{"compound": "O vacancy with 2 added H atoms near the amorphous HfO2/amorphous SiO2 interface", "system": "d_int = 2.0 Å (in a-HfO2, from interface #1)", "method": "HISS", "remark": "one site in one model; not checked against measurements", "binding energy (positive if bound) relative to 2 free H atoms (charge 0 before and after) [eV]": 5.47, "binding energy (positive if bound) relative to 2 free H atoms (Fermi level at the CBM of amorphous HfO2) [eV]": 3.66}
{"compound": "O-vacancy–2H complex near the interface of a HfO2 overlayer on GaN(0001)", "system": "0.8 Å deep in a-HfO2 on Ga-face GaN (0001), interface 1", "method": "HISS", "remark": "one site in one model; includes a wider rearrangement of the stack; a lower structure may be missing; the passivant doesn't stay bonded at the defect; not checked against measurements", "binding energy (positive if bound) relative to 2 free H atoms (Fermi level at the VBM of GaN) [eV]": 9.01}